tetragonal Ba<sub>3</sub>Pb<sub>5</sub>O<sub>8</sub> (space group I4mm, no. 107)
functional: rev-vdW-DF2
remark: doubtful: it relaxed to a cell whose proportions differ from the given one's by over 8%
energy relative to the composition-weighted average of PbO and BaO in their P4/nmm forms: -9.659 meV per atom

trigonal Ta<sub>4</sub>Al<sub>2</sub>CN (space group P-3m1, no. 164), neutral O<sub>i</sub> center, 32-atom cell
functional: hybrid DFT (HSE06)
D(E) averaged from about 0.4 eV below to about 0.4 eV above E<sub>F</sub>: 0.248 states/eV per atom

tetragonal Sr<sub>2</sub>Pd<sub>4</sub>Sn<sub>3</sub>As (space group P-4m2, no. 115), Au<sub>Pd</sub> center (site 3 of 3), 1 in 16
functional: r2SCAN+rVV10
D(E) averaged from about 0.4 eV below to about 0.4 eV above E<sub>F</sub>: 0.450 states/eV per atom

tetragonal Ni<sub>6</sub>InSb (space group P4/mmm, no. 123), neutral Sb<sub>Ni</sub> center (next to 8 Ni and 4 Sb), 32-atom cell
functional: DFT (r2SCAN)
remark: doubtful: the average over energy may be far from the value at the Fermi level itself, and can even change the other way
D(E) averaged from about 0.4 eV below to about 0.4 eV above E<sub>F</sub>: 0.634 states/eV per atom

tetragonal LaRuAsO (100) (space group P4/nmm, no. 129), 8.2 Å film
functional: DFT (r2SCAN)
mean distance to the closest neighbouring atom: 2.344 angstrom
film thickness (nucleus to nucleus): 6.262 angstrom
minimum nearest-neighbour distance: 2.290 angstrom

monoclinic Sc<sub>6</sub>SnGeS<sub>4</sub> (space group C2/m, no. 12)
functional: WC
remark: doubtful: it includes the strain energy of another functional's geometry
E<sub>f</sub>: -1.62 eV atom⁻¹

monoclinic Sn<sub>4</sub>GeSe<sub>10</sub> (space group C2/m, no. 12), two-dimensional structure, 2 layers
functional: HSE06+D3
mean distance to the closest neighbouring atom: 2.645 angstrom
thickness excluding van der Waals radii: 9.563 angstrom
average interlayer spacing: 6.364 angstrom

tetragonal ZrTi<sub>2</sub>C<sub>3</sub> (110) (space group I4/mmm, no. 139), 8.9 Å film
functional: DFT (r2SCAN)
surface energy σ: 1.61 J/m^2

monoclinic TiNi<sub>3</sub>Si<sub>4</sub> (space group Pm, no. 6)
functional: r2SCAN+rVV10
D(E) averaged from about 0.4 eV below to about 0.4 eV above E<sub>F</sub>: 0.494 states/eV per atom

tetragonal Pd<sub>12</sub>AuIn<sub>3</sub> (space group P4/mmm, no. 123), Zn<sub>In</sub> center (site 2 of 2), 1 in 6
functional: DFT (r2SCAN)
D(E) averaged from about 0.4 eV below to about 0.4 eV above E<sub>F</sub>: 0.774 states/eV per atom

B2 RhGa (space group Pm-3m, no. 221), neutral Rh<sub>Ga</sub> center, 32-atom cell, Rh-rich
functional: PET-MAD-S 1.6 (machine-learned potential)
ΔE<sub>f</sub>: 0.20 eV

hexagonal tungsten mononitride (space group P6<sub>3</sub>mc, no. 186), substitutional vanadium on the W site (site 2 of 2), 1 in 16
functional: PET-OMAD-S (machine-learned potential)
substitution energy E<sub>sub</sub>: -1.93 eV